Simulation summary

crystal	symmetry	case	theory	remark	result
α-alumina	R3̄c	Hg_Al defect, charge +2, spin 1/2, about C1 symmetry, nucleus: O with 3 Al at 1.92 to 2.10 Å and 1 Hg at 2.05 Å, 2.69 Å from the atom with the most spin	HSE	-	net p spin on the atom (in its PAW sphere) 0.041 electrons
HBr on GaN(101̄0) capped by one F per surface Ga and one H per surface N	-	coverage 1.01 per nm², intact	HSE06-D3//r2SCAN+rVV10	not checked against measurements	adsorption energy (negative if bound) -0.51 eV
amorphous In-Zn oxide (In:Zn = 5:1)	-	In atom (bonded to 5 O; 3.67 Å from the defect) at an O vacancy (charge +2; the missing O was bonded to 1 In and 2 Zn; nearest metals Zn at 2.0 Å, Zn at 2.1 Å, In at 2.3 Å, Zn at 3.2 Å and In at 3.6 Å)	r²SCAN	such values missed their lab check, which had only other elements; a learned potential made the glass	quadrupole coupling C_Q of ¹¹⁵In 371 MHz; field-gradient asymmetry η 0.31
H interstitial near the HfO₂/GaN(0001) interface	-	1.2 Å into the GaN from interface 1, the Ga face, (0001), of GaN against HfO2, bonded to 1 N at charge +1, bonded to 1 Ga + 1 Hf at charge -1	r²SCAN	one site in one model; shallow levels aren't counted; its depth differs with its charge	stable charge with the Fermi level at the VBM of GaN 1 e; stable charge with the Fermi level at the CBM of GaN -1 e
molybdenite (molybdenum disulfide)	P6₃/mmc	Ta_Mo-N_S associate, 2H polytype, at the measured lattice, charge -1, Cs symmetry, local vibrational mode: the 3rd highest of 3	RPBE	-	harmonic wavenumber 520 cm-1
c-boron nitride	-	C_N-C_N associate, in its lowest form at each charge	DD-r2SCAN	not checked against measurements	lowest principal value of the elastic dipole (positive if it expands the crystal) (charge 0) -9.6 eV; middle principal value of the elastic dipole (positive if it expands the crystal) (charge 0) 15.2 eV; highest principal value of the elastic dipole (positive if it expands the crystal) (charge 0) 21.7 eV
a regular Si-O bond near the interface of amorphous HfO2 on amorphous SiO2 (model 2)	-	0.7 Å into the amorphous SiO2 from interface 1, total charge 0, reaction: Si-O + H2 → Si-H + H-O	r²SCAN	one path at one site in one model; an end point may not be fully relaxed; may include a change elsewhere in the stack; only H's modes are counted; not checked against measurements	zero-point correction to the forward barrier (with hydrogen) 0.123 eV; zero-point correction to the forward barrier (with deuterium) 0.087 eV; zero-point correction to the reverse barrier (with hydrogen) -0.110 eV; zero-point correction to the reverse barrier (with deuterium) -0.078 eV; zero-point correction to the reaction energy (with hydrogen) 0.233 eV; zero-point correction to the reaction energy (with deuterium) 0.165 eV
cobalt disilicide (CoSi₂)	Fm3̄m	palladium diffusing by the vacancy mechanism, starting from Pd on Si's site and a vacancy of Si, whose lowest pair has Pd moved to Co's site, rich limits set by the pure elements or spontaneous vacancies, ignoring other compounds	r²SCAN	this method missed its lab check; a structure wasn't relaxed in its final electronic state; an upper bound; diffusion in real samples may be far faster	activation energy of diffusion with equilibrium vacancies (Co-rich) 2.64 eV; activation energy of diffusion with equilibrium vacancies (Si-rich) 3.25 eV
Th diffusion along the coincidence interface of Ir(111) with two sheets of graphene	-	matched at 13:16 surface cells, rotated by 13.9°, graphene strained by -0.5% and -0.5%	r2SCAN+rVV10	the same calculation in r2SCAN missed its lab check; an idealized interface	energy of the substitutional Th above the most stable state of Th there 0.00 eV; energy of the pair of substitutional Th and a vacancy on Ir sites above the most stable state of Th there 1.14 eV; energy of the Th interstitial or interstitialcy above the most stable state of Th there 1.12 eV
amorphous In-Ga oxide (In:Ga = 2:1)	-	O atom (bonded to 4 In at 2.07 to 2.42 Å), defect-free, quenched sample 5	r2SCAN with semicore states	such values missed their lab check; a learned potential made the glass	quadrupole coupling C_Q of ¹⁷O -3.44 MHz
atomic I adsorbed on Al/Rh-terminated RhAl(110) precovered with 4.9 I per nm²	-	1.01 nm² cell	rev-vdW-DF2	-	shortest bond from adsorbate I to surface Rh 2.75 Å; shortest bond from adsorbate I to surface Al 2.82 Å
Cl adsorbed on clean Co(0001), coverage 14.3 nm⁻²	-	removal of one surface atom as CoCl3(g), 0.63 nm² cell	rev-vdW-DF2//r2SCAN+rVV10	not checked against measurements; a rebuilt layer, which a real surface needn't reach; an upper bound	removal energy (at the easiest site found, with any ligands taken from the surface) 1.08 eV
Si(110), with one H on each top Si atom, after replacing 0.8 H per nm² by I	-	1.25 nm² cell	HSE06//r2SCAN+rVV10	r2SCAN+rVV10 missed its lab check on level shifts	shift of the vacuum level from the unmodified surface (against the potential deep in the slab) 0.18 eV
gaseous MoCl3(NCMe)2⁻	-	quintet, in loosely held pieces, anion of: bis(acetonitrile)trichloromolybdenum	ωB97M-V//ωB97X-D3(BJ)	a ground state's spin is unsure	electronic energy of the triplet relative to the quintet 0.09 eV
ZrO₂(1̄11) (monoclinic, clean surface)	-	C atom (bonded to H, C and 2 Co) of intact adsorbed dicobalt hexacarbonyl tert-butylacetylene, coverage 0.75 per nm²	HSE06 ΔSCF on r2SCAN+rVV10 geometries	not checked against measurements; at best metastable, as a reacted form is lower; less sure, as electrons probably drifted into a level that the hole pulls down	core-level C 1s binding-energy shift (relative to C bonded to H, C and 2 Co in gaseous CCTBA) -1.42 eV
the reaction AlH2(Cp)* → AlH(Cp)* + H* on Al-terminated NiAl(100)	-	-	rev-vdW-DF2	this method missed its lab check; an adsorbate's ring lies on the surface, and has nearly left its metal	activation barrier from the adsorbed reactant 0.67 eV